Formula, Space group, System, Theory, Intrinsic resistivity at 300 K [μΩ-cm]
tetragonal NbNi6Ga, "P4/mmm, no. 123", -, DFT-PBEsol, 18.3
LaYAuGe, Amm2, on the lattice of LaYRhGe, DFT-PBEsol, 77.0
tetragonal Ti2PtPdCu2Al2, "P-4m2, no. 115", -, DFT-r2SCAN, 78.7
orthorhombic Ag2CuIn, "Imm2, no. 44", -, DFT-r2SCAN, 6.1